Computed values

## Σ35 (513)[11-2] symmetric tilt grain boundary in fluorite CoSi2
r2SCAN + Landauer transport results
remark: this method missed its lab check on pure metals' clean boundaries
specific resistance: 2.90 fΩ m²
mean electron reflection probability: 70.0 %
Landauer conductance per area: 0.2411 ×10¹⁵ S/m²

## the aqueous cleavage of the Si-O bond of Si(OH)3-OSi(OH)3 (a cluster model of SiO2) by H2F3⁻, 3 further explicit waters, etchant at 1 mol/L, associative path
LC-ωPBE-D3(BJ)/SMD//B3LYP-D4 results
remark: this method missed its lab check
Gibbs energy of the reactant complex relative to the separated reactants (25 °C): 2.7 kJ/mol
Gibbs energy of the first transition state relative to the separated reactants (Si-F forms, 25 °C): 37.3 kJ/mol
Gibbs energy of the intermediate relative to the separated reactants (adduct, 25 °C): 23.6 kJ/mol
Gibbs energy of the second transition state relative to the separated reactants (Si-O breaks and H transfer, 25 °C): 40.0 kJ/mol
Gibbs energy of the product complex relative to the separated reactants (25 °C): -5.1 kJ/mol

## product complex of the gas-phase reaction Ru(C2H5)Cp(CO)2 + Si(O)(OSiH3)3 → Ru(CH3CH)Cp(CO)2 + Si(OH)(OSiH3)3, doublet; second reactant: a molecular model of a non-bridging oxygen, which is an Si-O radical; surface modeled: silica
ωB97X-D3(BJ) results
C-H distance (bond that the reaction breaks): 1.93 Å
C-H Mayer bond order (bond that the reaction breaks): 0.18
O-H distance (bond that the reaction forms): 0.99 Å
O-H Mayer bond order (bond that the reaction forms): 0.84

## amorphous Ga2O3, O atom (of a hydroxyl; neighbours Ga at 1.87 Å (which has 4 O), Ga at 1.95 Å (5 O); H at 1.002 Å; 1.0 Å from the defect) at interstitial H (charge +1; as a hydroxyl; nearest metals Ga at 2.4 Å, Ga at 2.4 Å, Ga at 2.7 Å, Ga at 2.7 Å and Ga at 2.7 Å)
HSE06 on r2SCAN geometries results
remark: such values missed their lab check; a learned potential made the glass; the sign means little, as η is near 1
quadrupole coupling C_Q of ¹⁷O: 6.34 MHz
field-gradient asymmetry η: 0.83

## MgO [Fm-3m]
r²SCAN results
lattice constant a: 4.195 Å
measured: a = 4.2 Å (periclase, fully sintered)

## single interstitial Ru atom in a-Ta3N5, E_F at midgap
HSE06 on r2SCAN geometries results
remark: not checked against measurements; a learned potential made the glass
most stable charge state: 2 e

## C_i near the SiO2/4H-SiC(11-20) interface, at a depth of 4.7 Å in amorphous SiO2 from interface 1, first shell of 2 O + 1 Si for defect charge +2 and 1 O + 2 Si for -2
HSE06 results
remark: one site in one model; a metastable level; includes a wider rearrangement of the stack; the defect moves or rebonds away from this site; not converged with the cell's size; this method missed its lab check
transition level above valence band of 4H-SiC (+2/+1): 2.39 eV
transition level below conduction band of 4H-SiC (+2/+1): 0.75 eV
transition level above valence band of amorphous SiO2 (+2/+1): 4.69 eV
transition level below conduction band of amorphous SiO2 (+2/+1): 2.78 eV
transition level above valence band of 4H-SiC (+1/0): 0.66 eV
transition level below conduction band of 4H-SiC (+1/0): 2.48 eV

## clean (-111)-oriented monoclinic HfO2 surface, C atom (bonded to 2 H and 2 C; one of 2 alike) of intact adsorbed Ru(EtCp)2, adsorbed at an areal density of 0.76/nm²
r2SCAN ΔSCF on r2SCAN+rVV10 geometries results
remark: not checked against measurements
core-level C 1s binding-energy shift (relative to C bonded to 2 H and 2 C in gaseous Ru(EtCp)2): -0.01 eV
initial-state part of the C 1s shift (relative to C bonded to 2 H and 2 C in gaseous Ru(EtCp)2): 0.83 eV
final-state (screening) part of the C 1s shift (relative to C bonded to 2 H and 2 C in gaseous Ru(EtCp)2): -0.84 eV

## wet-etch step in which aqueous HF2⁻ and NH4⁺ together break the Si-O bond of the SiO2 model Si(OSiH3)2(OH)-OSiH3, microsolvated by 3 additional H2O, c(preassociated etchant) = 1 mol/L, associative path
r2SCAN-D4/SMD//B3LYP-D4 results
remark: this method missed its lab check
Gibbs energy barrier at 25 °C (largest rise from the reactants or any minimum reached first): 49.9 kJ/mol
log10 of the Eyring rate per bond in s⁻¹ (25 °C, 1 mol/L of preassociated etchant): 4.1

## CuAl2 [I4/mcm], one Br atom captured by the Al monovacancy
r²SCAN results
remark: not checked against measurements; the small cell strains the interstitial, raising its energy
log10 of the vacancies per host atom needed to trap half of the Br (100 °C): -28.5
log10 of the vacancies per host atom needed to trap half of the Br (400 °C): -16.3
log10 of the vacancies per host atom needed to trap half of the Br (800 °C): -10.6

## gas-phase dissociative electron attachment e⁻ + GeMe3(CH2Ph) → GeMe2(CH2Ph) + CH3⁻
B2GP-PLYP-D3(BJ)//ωB97X-D3(BJ) results
remark: not checked against measurements
thermochemical threshold energy at 0 K: 3.42 eV

## silanol-terminated alpha-cristobalite SiO2 (101) surface, 4.9 OH nm⁻², all single silanols, etch step (*CH2)2(*O)SiF + HF(g) + HF(g) → (*CH2)(*O)SiF2 + *CH3 + HF(g) (HF breaking the Si-C back bond, with a second HF as the proton's relay; CH2 in place of two of the site's O neighbours), A = 1.63 nm² per surface cell
transition-state theory on HSE06-D3(BJ)//r2SCAN+rVV10 results
remark: r2SCAN+rVV10 missed its lab check on barriers
log10 of the rate constant of crossing the barrier in s⁻¹ (from the adsorbed state, 25 °C): -31.3
log10 of the rate constant of crossing the barrier in s⁻¹ (from the adsorbed state, 250 °C): -12.6
log10 of the rate constant of crossing the barrier in s⁻¹ (from the adsorbed state, 600 °C): -2.7

## CH2C(C)CH2* → CH2CC* + CH2* on Ru(10-11)
rev-vdW-DF2 results
C-C distance in the transition state (breaking bond): 1.99 Å
magnitude of the transition state's imaginary frequency (rigid slab): 434 cm-1
net Bader charge on the adsorbate in the transition state: -0.99 e
zero-point correction to the forward barrier: -0.12 eV

## reaction SiH2(OH)-SiH2SiH3 + HF (Si-Si cleavage, aqueous, Si cluster model), 3 additional explicit water molecules, 1 M etchant, associative mechanism
r2SCAN-D4/SMD//B3LYP-D4 results
remark: this method missed its lab check
Gibbs energy barrier at 25 °C (largest rise from the reactants or any minimum reached first): 72.2 kJ/mol
log10 of the Eyring rate per bond in s⁻¹ (25 °C, 1 mol/L of etchant): 0.1

## 3C-SiC [F-43m], Ga atom occupying a C lattice site (Ga_C), defect charge +2, spin moment 3 μ_B, concentration 1·10²⁰ cm⁻³, neglecting scattering by free electrons and holes
r2SCAN + T-matrix and Boltzmann transport results
remark: this method missed its lab check on dopants that give free carriers; the defect's scattering is probably a little low; leaves out scattering by the defect's spin or reorientation; may not be converged in the phonon mesh
lattice thermal conductivity at 300 K (with only the defect's force-constant change): 273 W/(m K)

## electron-impact ion-pair formation from gas-phase LaBr3 giving LaBr2⁺ and Br⁻
r2SCAN-D4//ωB97X-D3(BJ) results
remark: not checked against measurements
thermochemical threshold energy at 0 K: 7.28 eV